HfSiO4 (space group P4/mmm) / TPSS (remark: doubtful: the gap is so narrow that the bands may be crossed or inverted) / computed band gap: 0.11 eV; vs measured: HfSiO4 (amorphous): band gap 6.0 eV
delta-MoN (space group P6$_3$mc, No. 186), biaxial ε$_∥$ = +2%, (0001) plane / DFT (PBEsol) / out-of-plane strain normal to (0001): -1.226 %
NaAsTe2 (space group P4/mbm) / DFT-LDA (remark: doubtful: it includes the strain energy of another functional's geometry) / E$_f$: -0.11 eV per atom
Hf$_3$TiC$_4$ (space group Pmmm, No. 47), biaxial ε$_∥$ = +1%, (001) plane / DFT (PBEsol) / distance from carbon to the furthest atom in its first coordination sphere: 2.313 Å / out-of-plane strain normal to (001): -0.495 %